## rhombohedral ordered AlAs0.375Sb0.625 (space group R3m)
r2SCAN meta-GGA results
formation energy: -0.4 eV/atom

## Mn5Pt (space group P-62m)
optB88-vdW results
density of states within about 0.2 eV of the Fermi level: 1.322 states/eV per atom

## rhombohedral CaINSr (space group R-3m)
r2SCAN+D3(BJ) results
volume: 24 Å³/atom

## C40 chromium disilicide (space group P6_222), +1% [0001] uniaxial strain, lateral dimensions fixed
r2SCAN meta-GGA results
mean distance to the nearest neighbour: 2.471 Å
shortest distance from Cr to its first shell of neighbours: 2.473 Å
longest distance from Cr to its first shell of neighbours: 2.525 Å